Zr3Co (Cmcm), strained +0.75% in shear between [010] and [001] / EAM (force field) (remark: doubtful: it relaxed to a cell whose proportions differ from the given one's by over 8%) / lowest optical phonon at the zone centre (negative if imaginary) 73.92 cm⁻¹
ordered Cd0.2Hg0.8Se (I-4) / PET-OMAD-S (machine-learned potential) / bulk modulus 50 GPa
Al2Ni3As (R-3m) / LDA / volume 12 Å³ per atom
Ba2LaBiO6 (Fm-3m) / PBEsol / Poisson's ratio (Hill average) 0.367 / longitudinal speed of sound in a polycrystal 4.811 km/s / transverse speed of sound in a polycrystal 2.207 km/s / elastic Debye temperature 287.8 K
SrCaSe4 (P2/c) / r²SCAN+D4 / electron effective mass 0.52 electron masses
CdTlAsSe (R3m) / PET-OMat-S (machine-learned potential) (remark: without LO-TO splitting) / highest zone-center phonon 177 cm⁻¹
RhIn6 (P4/mmm), with the lattice vectors of NiIn6 / BEEF-vdW / density of states within about 0.2 eV of the Fermi level 0.517 states/eV per atom
Ca2N2F (C2/c), biaxially strained by -2% in the (001) plane / PBEsol / volume 14 Å³ per atom
In3AlPSb3 (Amm2) / MS-PBEl / volume 32 Å³ per atom
HfZrTaNb5S12 (P1) / LDA (remark: doubtful: it includes the strain energy of another functional's geometry) / formation energy -1.2 eV per atom
Pt2Cu2InSn (I4mm) / r2SCAN / formation energy -0.3 eV per atom
ZnIn4N4S (R3m), +2% biaxial strain in the (0001) plane / PET-OMAD-S (machine-learned potential) / volume 17 Å³ per atom
ScCu2Zn (Fm-3m) / PBEsol / volume 14 Å³ per atom
Sc2HfIr3 (P2/m) / HSE06 / calculated band gap 0.0 eV
TiRu5Si4 (P4/mmm) / HSEsol / density of states within about 0.2 eV of the Fermi level 0.090 states/eV per atom
Zn6HgS6Se (R3m) / HSE06 / calculated smallest direct gap 1.910 eV
Be3Hg2ZnTe6 (P3m1) / r2SCAN / lowest optical phonon at the zone centre (negative if imaginary) 13.31 cm⁻¹
Zr4Ru (I4/m) / HSE06 / formation energy -0.3 eV per atom
cubic ZnTe, biaxially strained by -1.5% in the (001) plane, cell otherwise fixed / HSE06 / calculated band gap 2.4 eV; vs experiment: unstrained ZnTe (cubic, F-43m): band gap 2.2 eV (298 K)
TlFeB2O6 (R-3) / mTASK (remark: not the ground state) / largest spin moment on one atom 4.336 μB
AgAlSeS (I212121) / LDA / electron effective mass 0.17 electron masses
CaCu4Zn2 (I4/mmm) / PBEsol (remark: without LO-TO splitting) / highest zone-center phonon 268 cm⁻¹
BiP3O4F4 (P1) / r²SCAN+D3(BJ) (remark: doubtful) / hole mass (harmonic mean over directions) 1.905 m_e
argutite (GeO2) / GW (G₀W₀@r²SCAN) / calculated smallest direct gap 4.206 eV; vs experiment: band gap 4.68 eV (rutile)
Sr6AlFeO2 (Fm-3m), -0.5% [111] uniaxial strain / BEEF-vdW (remark: doubtful) / volume 28 Å³ per atom
SnPbS4 (P21/c) / PET-OMat-S (machine-learned potential) / formation energy -0.2 eV per atom
GaTaO4 (Cmmm), +1% [010] uniaxial strain / PBEsol / volume 11 Å³ per atom
ScSeF (P63/mmc) / HSE06 / calculated band gap 2.0 eV
SrHfPt2 (P4/mmm) / RPA@r²SCAN / formation energy -0.9 eV per atom
Ca6Se3S2 (C2/m) / mTASK (remark: doubtful) / hole mass (harmonic mean over directions) 2.383 m_e
AlPSSe3 (P1) / SCAN / calculated band gap 1.9 eV
ordered Hf0.5Ti0.5Ru (Fm-3m), biaxially strained by -1.2% in the (001) plane / rSCAN / density of states within about 0.2 eV of the Fermi level 0.195 states/eV per atom / mean Fermi velocity 5.071 10⁵ m/s